Simulation summary

Sr8GaGe2 in C2/m
functional: r²SCAN
magnetic moment: 0.00 μB/atom

Ni<sub>2</sub>Rh<sub>3</sub>Sr in P6/mmm, no. 191
functional: r²SCAN
reflectance (450 nm): 70 %
reflectance (550 nm): 72 %
reflectance (633 nm): 70 %
reflectance (650 nm): 71 %

Co<sub>3</sub>Mn in I4/mmm, no. 139
functional: r²SCAN
mean Bader basin volume (Mn): 10.6 Å³
mean Bader basin volume (Co): 11.8 Å³

AsSb<sub>4</sub>Th<sub>5</sub> in R-3m, no. 166
functional: r²SCAN+rVV10
colour CIELAB (L*): 61
colour CIELAB (a*): -1
colour CIELAB (b*): -11
colour CIELAB (C*): 11